the ScAs/AlN(000-1) interface was studied in r2SCAN, where its areal energy density of the interface equals 1.95 J/m2.
Within r²SCAN+rVV10, the cubic Rh(110)/monoclinic SrGeO3(10-1) interface is found to have a shortest film–substrate distance of 2.12 Å and an interfacial dipole of 0.45 eV.
tetragonal InGaP2(100) [zincblende (110)]/tetragonal AlInP2(112) [zincblende (110)], coincidence cell 4 was studied in r²SCAN+rVV10 with HSE06 band edges (remark: not checked against measurements), where its band offset VBM(InGaP2) − VBM(AlInP2) equals 0.30 eV and its band offset CBM(InGaP2) − CBM(AlInP2) equals -0.10 eV.
the Au(111)/Sc2O3(110) (bixbyite structure) interface was studied in r²SCAN+rVV10, where its interface distance d_int equals 2.24 Å.
In0.3125Ga0.6875As/In0.5Al0.1875Ga0.3125As on InP(001) was studied in HSE06 with spin–orbit coupling, where its band offset CBM(In0.5Al0.1875Ga0.3125As) − CBM(In0.3125Ga0.6875As) equals 0.172 eV, its band offset VBM(In0.3125Ga0.6875As) − VBM(In0.5Al0.1875Ga0.3125As) equals 0.170 eV, its computed energy gap of In0.3125Ga0.6875As equals 0.589 eV and its computed energy gap of In0.5Al0.1875Ga0.3125As equals 0.931 eV.
Within r²SCAN+rVV10 with HSE06 band edges, cubic CuI(110)/tetragonal ZnSnAs2(110) (remark: not checked against measurements) is found to have a band offset VBM(CuI) − VBM(ZnSnAs2) of -0.43 eV and a band offset CBM(CuI) − CBM(ZnSnAs2) of 1.48 eV.
Within r²SCAN+rVV10 with HSE06 band edges, tetragonal SnO2(100)/trigonal SnSe2(0001) is found to have a band offset VBM(SnO2) − VBM(SnSe2) of -2.05 eV and a band offset CBM(SnO2) − CBM(SnSe2) of -0.47 eV.
the hexagonal YSi2(10-10)/orthorhombic In4Se3(010) interface was studied in r²SCAN+rVV10 (remark: this method failed a lab check: work of separation), where its work of separation W_sep equals 0.51 J/m2.
Within r²SCAN with HSE06 band edges, Ni3B on AlN(0001) (remark: this method failed its lab check) is found to have an n-type SBH of 2.92 eV and a p-type SBH of 2.69 eV.
the interface of In0.625Al0.375As0.9375Sb0.0625 with InAs, pseudomorphic on InAs(110) was studied in HSE06 with spin–orbit coupling, where its band offset CBM(InAs) − CBM(In0.625Al0.375As0.9375Sb0.0625) equals -0.345 eV, its band offset VBM(In0.625Al0.375As0.9375Sb0.0625) − VBM(InAs) equals -0.045 eV, its computed energy gap of In0.625Al0.375As0.9375Sb0.0625 equals 0.690 eV and its computed energy gap of InAs equals 0.300 eV.
Within r2SCAN, a CrRh/amorphous HfO2 stack (remark: a learned potential made the glass; this method failed a lab check: effective work function on HfO₂) is found to have a gate electrode EWF of 4.339 eV.
Within r²SCAN+rVV10, tetragonal ZnSiAs2(100)/cubic ZnSe(100), coincidence cell 2 (remark: not checked against measurements) is found to have a band offset VBM(ZnSiAs2) − VBM(ZnSe) of 0.35 eV and a band offset CBM(ZnSiAs2) − CBM(ZnSe) of -0.09 eV.
Within r²SCAN+rVV10, BL TeO2 (remark: this method failed a lab check: normal stiffness) is found to have a kn of 96.6 GPa/nm.
Within r²SCAN+rVV10 with HSE06 band edges, the orthorhombic CrB4(101)/rhombohedral LaCuO2(01-12) contact (remark: this method failed a lab check: a barrier's change between two metals on one substrate) is found to have an n-type SBH of 1.47 eV and a p-type SBH of 2.34 eV.
Within r²SCAN+rVV10, the cubic Mg2Sn(111)/monoclinic Nb2O5(100) interface is found to have a work of separation W_sep of 0.97 J/m2, a shortest film–substrate distance of 2.01 Å and an interfacial dipole of -1.26 eV.
Within r²SCAN+rVV10 with HSE06 band edges, cubic LaAlO3(110)/cubic Bi4Si3O12(110) is found to have a band offset VBM(LaAlO3) − VBM(Bi4Si3O12) of 0.23 eV.
Within r²SCAN+rVV10, Fd-3m Ag2MoO4(110) on Pbam Ca2SnO4(101) is found to have a work of separation W_sep of 1.56 J/m2, a shortest film–substrate distance of 2.09 Å and an interfacial dipole of 0.77 eV.
the interface of ZnxCd1−xS (x = 0.125) with ZnSe1−xTex (x = 0.3125), pseudomorphic on CdS(001) was studied in HSE06 with spin–orbit coupling, where its band offset CBM(ZnSe0.6875Te0.3125) − CBM(Zn0.125Cd0.875S) equals 0.646 eV, its band offset VBM(Zn0.125Cd0.875S) − VBM(ZnSe0.6875Te0.3125) equals -0.986 eV, its computed energy gap of Zn0.125Cd0.875S equals 2.143 eV and its computed energy gap of ZnSe0.6875Te0.3125 equals 1.803 eV.
the interface of Si1−xGex (x = 0.15625) with Si1−xGex (x = 0.8125), pseudomorphic on Si0.5Ge0.5(001) was studied in HSE06 with spin–orbit coupling, where its band offset CBM(Si0.1875Ge0.8125) − CBM(Si0.84375Ge0.15625) equals 0.482 eV, its band offset VBM(Si0.84375Ge0.15625) − VBM(Si0.1875Ge0.8125) equals -0.519 eV, its computed energy gap of Si0.84375Ge0.15625 equals 0.849 eV and its computed energy gap of Si0.1875Ge0.8125 equals 0.812 eV.
Within r²SCAN with HSE06's opening, amorphous SiO2/largely crystalline HfO2 with an oxide layer whose cations are 50% Ga and 50% Sr (remark: a learned potential made the glass) is found to have a computed slab band gap of 4.767 eV.
Within r²SCAN+rVV10, the W(100) (Pm-3n)/rhombohedral CaMgC2O6(10-14) interface (remark: this method failed a lab check: work of separation) is found to have a work of separation W_sep of 0.97 J/m2.
Within r²SCAN with HSE06 band edges, ScNi on AlGaN2(0001) (remark: this method failed its lab check) is found to have an n-type SBH of 0.89 eV and a p-type SBH of 3.29 eV.
Within r²SCAN+rVV10, cubic AlP(110)/tetragonal ZnGeAs2(110) (remark: not checked against measurements) is found to have a band offset VBM(AlP) − VBM(ZnGeAs2) of -1.22 eV and a band offset CBM(AlP) − CBM(ZnGeAs2) of 0.07 eV.
Within r²SCAN+rVV10, the cubic AgCl(110)/cubic Y2O3(110) interface is found to have a work of separation W_sep of 1.31 J/m2, a shortest film–substrate distance of 2.18 Å and an interfacial dipole of 2.47 eV.